DFT results

IrMoNi2Si4 (Pm) / PBEsol / mean distance from the Mo site to its 10 nearest neighbours: 2.643 Å